Calculated properties

gas-phase reaction Ni(CO)3(PF3) → Ni(CO)2(PF3) + CO / ωB97M-V//PBE0-D3(BJ) (remark: this method missed its lab check; unsure, as CCSD(T) disagrees) / reaction Gibbs free energy at 500 K and 1 bar: 26 kJ/mol / reaction Gibbs free energy at 700 K and 1 bar: -7 kJ/mol